Relaxed structures from a DFT study of N on Si's site at the Si core of the 30° Shockley partial in SiC (F-43m)

They can include metastable forms and reference structures, such as a clean host or a free molecule. Learned potentials proposed many of the starting structures, and made any amorphous part.

The defect in the dipole's cell (C288NSi287, charge -1), relaxed in r2SCAN:
576
Lattice="16.4965 -15.1155 0.7512 15.6266 15.1155 -0.6638 0 0 12.3218" pbc="T T T"
C 9.605 7.236 -0.267
Si 20.342 5.336 -0.168
C 20.321 7.218 -0.176
Si 22.094 7.84 -0.241
Si 11.397 7.87 -0.19
C 11.411 9.771 -0.176
Si 13.272 2.827 -0.084
Si 18.619 2.822 -0.067
C 13.221 4.715 -0.137
C 18.571 4.71 -0.119
Si 15.003 5.339 -0.116
C 14.984 7.227 -0.131
Si 16.765 7.849 -0.129
C 16.769 9.737 -0.108
Si 13.209 10.384 -0.114
Si 18.546 10.358 -0.128
C 18.567 12.244 -0.078
C 13.254 12.275 -0.051
Si 11.666 0.3 0.046
Si 16.934 0.307 0.047
C 16.85 2.195 -0.042
Si 15.056 12.902 -0.029
C 9.973 -0.365 0.116
C 15.169 -0.321 0.06
C 20.441 -0.319 0.082
C 13.495 -2.838 0.168
Si 9.986 -2.256 0.227
Si 20.617 -2.197 0.194
C 22.513 -5.339 0.33
C 6.464 -5.406 0.445
Si 8.252 -4.825 0.359
Si 24.304 -4.67 0.4
C 8.271 -3.002 0.356
C 24.311 -2.765 0.358
Si 4.704 -2.24 0.542
Si 26.127 -2.157 0.648
C 4.735 -0.341 0.654
Si 3.047 0.317 0.737
C 31.663 -0.317 0.825
C 26.291 -0.278 0.946
Si 29.898 0.322 0.87
C 3.239 2.208 0.908
Si 5.059 2.82 0.973
Si 26.515 2.886 1.114
C 5.099 4.712 1.059
C 24.752 2.309 1.224
C 26.543 4.758 1.154
Si 6.904 5.321 1.193
Si 23.01 5.328 1.246
Si 8.705 7.879 1.248
C 7.368 -0.506 1.257
C 8.786 2.145 1.32
C 10.524 4.705 1.334
C 22.992 7.215 1.269
Si 10.565 2.812 1.389
Si 21.273 2.824 1.402
C 15.902 4.711 1.433
C 21.238 4.711 1.359
Si 12.311 5.342 1.385
Si 17.679 5.335 1.421
C 12.299 7.236 1.365
C 17.656 7.221 1.407
Si 19.433 7.843 1.374
Si 14.088 7.858 1.405
C 14.099 9.749 1.427
C 19.429 9.725 1.393
Si 15.887 10.372 1.442
C 23.059 -0.325 1.541
C 14.178 2.196 1.482
C 19.509 2.198 1.483
Si 15.952 2.824 1.485
C 15.927 12.263 1.499
Si 17.715 12.893 1.489
C 12.522 -0.326 1.625
C 17.821 -0.322 1.613
Si 9 0.267 1.571
Si 14.279 0.309 1.594
Si 19.577 0.31 1.587
Si 24.704 0.498 1.583
C 14.4 -12.9 1.676
Si 16.183 -12.273 1.661
C 16.231 -10.382 1.723
Si 18.017 -9.756 1.739
Si 16.215 -4.721 1.742
C 16.163 -2.837 1.697
Si 12.606 -2.212 1.709
Si 17.934 -2.206 1.697
Si 12.687 -9.742 1.767
C 12.688 -7.86 1.789
C 18.029 -7.866 1.765
Si 14.461 -7.234 1.761
Si 19.817 -7.239 1.803
C 19.804 -5.351 1.788
C 14.44 -5.35 1.752
Si 10.884 -4.742 1.811
Si 21.592 -4.713 1.839
C 10.851 -2.858 1.779
C 21.545 -2.832 1.783
Si 7.358 -2.31 1.836
Si 23.322 -2.163 1.804
C 23.414 -7.886 1.926
Si 9.136 -7.267 1.881
C 9.123 -5.393 1.899
C 25.215 -5.329 1.975
Si 5.576 -4.775 1.999
C 5.589 -2.9 2.03
Si 27.016 -4.714 2.112
Si 5.798 0.271 2.11
C 27.057 -2.824 2.183
Si 28.873 -2.209 2.254
C 2.183 -0.326 2.267
Si 0.432 0.316 2.312
C 29.023 -0.316 2.4
Si 27.285 0.326 2.489
C 5.991 2.151 2.503
C 27.378 2.227 2.626
Si 25.662 5.377 2.715
Si 7.817 2.745 2.782
Si 23.892 2.925 2.797
C 7.813 4.665 2.77
C 23.883 4.78 2.793
Si 9.606 5.325 2.847
C 9.606 7.232 2.816
Si 22.101 7.843 2.833
C 13.217 4.712 2.944
Si 20.35 5.337 2.909
C 14.984 7.228 2.949
C 20.326 7.22 2.901
Si 11.399 7.864 2.895
C 11.415 9.759 2.914
C 11.481 2.186 2.973
C 16.854 2.198 3.04
C 22.163 2.216 2.951
Si 13.265 2.823 2.999
Si 18.622 2.826 3.014
C 18.576 4.712 2.961
Si 15.002 5.339 2.964
Si 16.767 7.851 2.951
C 16.774 9.741 2.972
Si 13.21 10.379 2.972
Si 18.556 10.363 2.951
C 13.255 12.27 3.039
C 18.598 12.256 2.999
C 15.185 -0.32 3.145
Si 11.583 0.303 3.139
Si 16.941 0.31 3.134
Si 22.221 0.323 3.08
Si 15.052 12.9 3.056
C 17.06 -12.904 3.189
Si 13.527 -12.265 3.236
Si 18.857 -12.276 3.206
C 13.507 -2.841 3.249
Si 15.269 -2.205 3.225
C 9.788 -0.345 3.216
C 20.48 -0.314 3.154
C 13.568 -10.375 3.291
C 18.906 -10.385 3.28
Si 20.702 -9.762 3.339
Si 15.346 -9.749 3.273
C 15.353 -7.861 3.297
Si 11.8 -7.239 3.342
Si 17.134 -7.234 3.301
C 11.783 -5.36 3.337
C 17.116 -5.347 3.291
Si 13.549 -4.724 3.293
Si 18.899 -4.719 3.311
C 18.848 -2.834 3.263
Si 9.942 -2.223 3.312
Si 20.627 -2.197 3.283
C 10.032 -7.872 3.399
C 20.72 -7.866 3.358
Si 22.516 -7.236 3.437
C 22.519 -5.33 3.409
Si 8.218 -4.746 3.443
C 8.178 -2.825 3.446
C 24.327 -2.75 3.431
C 6.458 -5.391 3.52
Si 24.315 -4.672 3.479
Si 4.766 -2.249 3.616
Si 26.174 -2.179 3.732
C 4.947 -0.354 3.708
Si 3.146 0.302 3.797
C 31.654 -0.32 3.919
C 26.426 -0.313 4.044
Si 29.903 0.321 3.971
Si 24.775 0.521 3.956
C 3.265 2.197 3.98
Si 5.075 2.81 4.045
C 5.106 4.709 4.131
Si 26.54 2.901 4.202
C 26.554 4.771 4.235
C 24.787 2.341 4.321
Si 6.907 5.322 4.27
Si 8.706 7.881 4.329
C 8.751 2.127 4.419
C 10.516 4.696 4.417
C 21.238 4.723 4.445
Si 22.999 5.376 4.356
C 12.298 7.23 4.449
C 22.986 7.245 4.362
Si 10.552 2.799 4.477
Si 21.276 2.837 4.496
C 15.903 4.713 4.513
Si 12.309 5.336 4.468
Si 17.68 5.336 4.5
C 17.657 7.222 4.487
Si 19.434 7.842 4.454
Si 14.089 7.855 4.486
C 14.102 9.745 4.509
C 19.428 9.723 4.476
Si 15.889 10.37 4.522
C 23.209 -0.268 4.644
C 14.181 2.198 4.56
C 19.517 2.203 4.564
Si 15.954 2.826 4.565
C 15.933 12.26 4.576
Si 17.721 12.894 4.561
Si 16.183 -12.269 4.74
C 12.529 -0.326 4.674
C 17.846 -0.316 4.694
Si 14.281 0.311 4.657
Si 19.608 0.317 4.679
C 14.399 -12.898 4.756
C 16.232 -10.378 4.803
Si 12.695 -9.733 4.849
Si 18.018 -9.749 4.819
C 18.032 -7.859 4.845
Si 14.466 -7.229 4.843
C 14.445 -5.345 4.835
Si 16.22 -4.717 4.824
C 10.853 -2.859 4.834
C 16.171 -2.832 4.78
Si 12.607 -2.212 4.776
Si 17.943 -2.201 4.782
Si 8.928 0.261 4.823
C 12.693 -7.853 4.872
Si 9.137 -7.256 4.946
Si 19.822 -7.231 4.885
C 9.125 -5.388 4.947
C 19.814 -5.34 4.869
Si 10.887 -4.74 4.878
Si 21.605 -4.699 4.921
C 21.574 -2.808 4.862
Si 23.367 -2.136 4.897
C 23.416 -7.884 5.004
C 25.216 -5.323 5.057
Si 5.574 -4.78 5.09
C 5.577 -2.91 5.141
Si 7.335 -2.302 5.096
Si 27.019 -4.715 5.202
C 27.059 -2.824 5.283
Si 28.873 -2.202 5.346
C 2.206 -0.325 5.312
Si 0.455 0.316 5.37
Si 5.72 0.288 5.363
C 29.011 -0.308 5.507
Si 27.251 0.346 5.601
C 5.957 2.176 5.601
C 7.339 -0.494 5.677
C 27.389 2.239 5.71
Si 25.661 5.388 5.796
Si 7.798 2.761 5.873
Si 23.907 2.896 5.88
C 7.808 4.674 5.852
C 23.889 4.772 5.875
Si 9.604 5.329 5.928
C 9.605 7.236 5.896
Si 22.095 7.849 5.922
C 22.171 2.228 6.034
C 13.221 4.715 6.025
C 18.574 4.713 6.042
Si 15.003 5.34 6.045
Si 20.345 5.339 5.995
C 14.985 7.227 6.03
C 20.323 7.22 5.984
Si 11.4 7.866 5.978
Si 16.766 7.85 6.032
C 11.416 9.762 6
Si 18.548 10.358 6.032
C 11.498 2.188 6.051
C 16.855 2.199 6.119
Si 13.272 2.829 6.078
Si 18.624 2.827 6.097
C 16.769 9.737 6.053
Si 13.213 10.378 6.053
C 18.568 12.244 6.083
C 13.263 12.267 6.12
Si 15.064 12.9 6.137
C 15.175 -0.316 6.222
C 20.541 -0.301 6.228
Si 11.665 0.302 6.207
Si 16.942 0.312 6.212
Si 22.31 0.351 6.181
C 17.073 -12.903 6.26
Si 13.537 -12.262 6.319
Si 18.866 -12.275 6.279
C 13.499 -2.833 6.329
C 18.863 -2.825 6.342
Si 15.266 -2.202 6.305
C 9.972 -0.363 6.277
C 13.575 -10.371 6.372
C 18.912 -10.383 6.354
Si 20.707 -9.763 6.415
Si 15.352 -9.745 6.354
C 15.358 -7.857 6.378
C 20.723 -7.866 6.437
Si 11.799 -7.23 6.422
Si 17.139 -7.23 6.382
C 11.776 -5.349 6.418
C 17.123 -5.342 6.372
Si 13.547 -4.718 6.374
Si 18.907 -4.712 6.393
Si 9.986 -2.253 6.388
Si 20.646 -2.184 6.367
C 10.025 -7.853 6.479
Si 22.517 -7.233 6.518
C 22.52 -5.326 6.49
Si 8.252 -4.821 6.519
C 8.272 -2.999 6.516
C 24.321 -2.744 6.517
C 6.464 -5.4 6.605
Si 24.313 -4.665 6.563
Si 4.705 -2.24 6.702
Si 26.149 -2.151 6.818
C 4.736 -0.341 6.814
Si 3.049 0.317 6.898
C 31.697 -0.32 6.991
Si 29.947 0.323 7.037
C 26.324 -0.262 7.125
C 3.24 2.209 7.068
Si 5.06 2.821 7.133
C 5.1 4.714 7.219
Si 26.543 2.905 7.277
C 26.556 4.775 7.311
C 7.368 -0.505 7.418
C 24.769 2.345 7.392
Si 6.905 5.324 7.354
Si 23 5.376 7.434
C 22.987 7.246 7.447
Si 8.705 7.886 7.41
C 8.785 2.146 7.481
C 10.524 4.706 7.495
C 21.24 4.725 7.527
Si 12.312 5.341 7.548
C 12.301 7.233 7.531
Si 19.434 7.845 7.536
C 14.179 2.198 7.642
C 19.521 2.204 7.642
Si 10.565 2.813 7.551
Si 15.953 2.826 7.645
Si 21.282 2.836 7.585
C 15.902 4.713 7.593
Si 17.679 5.337 7.582
C 17.657 7.223 7.568
Si 14.09 7.857 7.568
C 14.102 9.747 7.592
C 19.43 9.727 7.554
Si 15.889 10.371 7.605
Si 8.999 0.268 7.732
C 15.931 12.261 7.665
Si 17.718 12.893 7.652
C 14.428 -12.896 7.828
Si 16.201 -12.268 7.816
C 12.522 -0.323 7.785
C 17.853 -0.314 7.762
C 23.184 -0.267 7.765
Si 14.28 0.312 7.753
Si 19.624 0.317 7.753
C 16.241 -10.377 7.882
Si 18.024 -9.75 7.899
Si 12.7 -9.73 7.927
C 12.695 -7.851 7.949
C 18.036 -7.86 7.925
Si 14.468 -7.226 7.922
C 14.446 -5.343 7.912
Si 16.222 -4.714 7.903
C 10.853 -2.853 7.94
C 16.174 -2.83 7.856
C 21.569 -2.807 7.946
Si 12.608 -2.209 7.869
Si 17.949 -2.198 7.861
Si 24.818 0.576 7.869
Si 9.137 -7.252 8.047
Si 19.823 -7.231 7.966
C 19.814 -5.34 7.95
Si 10.887 -4.736 7.972
Si 21.603 -4.697 8.005
Si 7.358 -2.308 7.997
Si 23.353 -2.134 7.993
C 23.415 -7.882 8.086
C 9.124 -5.383 8.063
C 25.213 -5.319 8.139
Si 5.576 -4.772 8.162
C 5.589 -2.898 8.192
Si 27.013 -4.698 8.281
Si 5.797 0.272 8.271
C 27.046 -2.8 8.363
Si 28.873 -2.204 8.419
C 2.191 -0.327 8.432
Si 0.444 0.316 8.479
C 29.063 -0.317 8.552
Si 27.356 0.371 8.642
C 5.99 2.152 8.664
C 27.452 2.257 8.76
Si 7.817 2.747 8.943
Si 23.893 2.943 8.945
C 7.813 4.666 8.931
Si 25.67 5.383 8.875
C 23.892 4.789 8.962
Si 9.605 5.328 9.007
C 9.605 7.236 8.976
Si 22.097 7.853 9.006
C 11.481 2.186 9.134
C 22.176 2.23 9.125
C 13.217 4.711 9.106
C 18.574 4.713 9.121
Si 15.002 5.338 9.126
Si 20.345 5.342 9.076
C 14.985 7.227 9.111
C 20.323 7.225 9.065
Si 11.398 7.869 9.056
Si 16.768 7.851 9.113
C 16.775 9.741 9.134
C 11.413 9.767 9.075
Si 13.209 10.382 9.134
Si 18.557 10.364 9.113
C 16.855 2.198 9.196
Si 13.265 2.822 9.16
Si 18.622 2.826 9.175
C 13.252 12.272 9.202
C 18.599 12.256 9.163
Si 15.05 12.901 9.219
C 15.19 -0.319 9.297
C 20.509 -0.298 9.307
Si 11.583 0.303 9.299
Si 16.949 0.31 9.285
Si 22.304 0.323 9.345
C 17.066 -12.903 9.352
Si 18.86 -12.275 9.368
Si 13.57 -12.245 9.385
C 13.587 -10.36 9.448
C 18.909 -10.384 9.441
Si 15.358 -9.739 9.433
C 13.508 -2.839 9.408
C 18.856 -2.828 9.423
Si 15.271 -2.204 9.384
C 9.788 -0.344 9.378
Si 20.704 -9.761 9.5
C 15.36 -7.854 9.458
C 20.721 -7.866 9.519
Si 11.804 -7.235 9.502
Si 17.139 -7.229 9.462
C 11.785 -5.357 9.497
C 17.12 -5.343 9.452
Si 13.551 -4.722 9.453
Si 18.904 -4.714 9.475
Si 9.942 -2.222 9.473
Si 20.642 -2.182 9.458
C 10.035 -7.868 9.559
Si 22.515 -7.233 9.599
C 22.516 -5.331 9.571
Si 8.217 -4.743 9.607
Si 24.304 -4.658 9.644
C 8.178 -2.823 9.609
C 24.3 -2.743 9.596
N 25.188 0.768 9.621
C 6.456 -5.384 9.688
Si 4.767 -2.248 9.779
Si 26.096 -2.099 9.883
C 4.948 -0.353 9.871
Si 3.147 0.302 9.962
C 31.654 -0.319 10.084
C 26.288 -0.151 10.105
Si 29.903 0.326 10.132
C 3.264 2.197 10.144
Si 5.074 2.81 10.207
C 24.905 2.128 10.282
Si 26.588 2.897 10.318
C 5.106 4.708 10.292
C 26.562 4.765 10.386
Si 6.906 5.323 10.43
Si 22.999 5.357 10.519
C 22.986 7.234 10.526
Si 8.705 7.886 10.488
C 8.751 2.127 10.58
Si 10.552 2.799 10.638
C 10.516 4.697 10.577
C 21.232 4.722 10.607
Si 12.308 5.336 10.628
C 12.298 7.231 10.608
C 17.656 7.221 10.648
Si 19.432 7.843 10.618
Si 14.088 7.856 10.647
C 19.427 9.724 10.639
C 14.181 2.196 10.72
C 19.507 2.201 10.721
Si 15.954 2.824 10.723
Si 21.269 2.833 10.659
C 15.902 4.711 10.674
Si 17.679 5.335 10.662
C 14.101 9.746 10.669
Si 15.889 10.37 10.683
C 15.931 12.261 10.737
Si 17.719 12.894 10.723
C 12.53 -0.328 10.833
C 17.831 -0.32 10.844
Si 14.283 0.309 10.814
Si 19.595 0.309 10.828
C 14.406 -12.894 10.92
Si 16.187 -12.268 10.905
C 16.166 -2.835 10.939
Si 12.607 -2.214 10.936
Si 17.938 -2.204 10.939
C 23.061 -0.322 10.872
C 16.233 -10.379 10.965
Si 18.018 -9.752 10.981
Si 12.702 -9.734 11.006
C 12.693 -7.855 11.031
C 18.029 -7.865 11.006
Si 14.466 -7.229 11.003
Si 19.816 -7.238 11.046
C 19.803 -5.355 11.031
C 14.443 -5.346 10.995
Si 10.886 -4.743 11.039
Si 16.217 -4.719 10.984
C 10.853 -2.861 10.995
C 21.553 -2.843 11.03
Si 8.928 0.261 10.984
Si 9.135 -7.263 11.108
C 9.124 -5.393 11.109
Si 21.591 -4.709 11.084
Si 23.335 -2.083 11.067
C 23.415 -7.884 11.164
C 25.211 -5.319 11.215
Si 5.573 -4.778 11.255
Si 27.006 -4.689 11.347
C 5.576 -2.908 11.305
Si 7.335 -2.302 11.259
C 27.034 -2.777 11.416
Si 28.852 -2.19 11.496
C 2.2 -0.325 11.476
Si 0.446 0.316 11.534
Si 5.721 0.288 11.525
C 28.947 -0.297 11.639
Si 27.167 0.378 11.721
C 7.34 -0.494 11.839
C 5.957 2.176 11.763
C 27.377 2.253 11.871
Si 25.658 5.353 11.946
Si 23.915 2.72 11.959
Si 7.798 2.761 12.034
C 7.808 4.674 12.013
C 23.908 4.67 11.988
Si 9.604 5.329 12.088
C 11.498 2.187 12.212
C 22.138 2.189 12.186
Si 22.21 0.289 12.293
C 17.067 -12.904 12.428
Si 18.862 -12.276 12.443
Si 13.528 -12.262 12.481
C 13.57 -10.374 12.533
C 18.908 -10.386 12.516
Si 15.347 -9.749 12.515
C 15.353 -7.862 12.539
Si 17.133 -7.236 12.543
C 17.114 -5.351 12.533
Si 13.543 -4.724 12.534
C 18.839 -2.841 12.503
Si 15.261 -2.206 12.465
Si 20.704 -9.767 12.577
C 10.021 -7.877 12.637
C 20.72 -7.872 12.599
Si 11.794 -7.242 12.582
C 11.772 -5.358 12.578
Si 18.895 -4.723 12.551
Si 22.514 -7.239 12.678
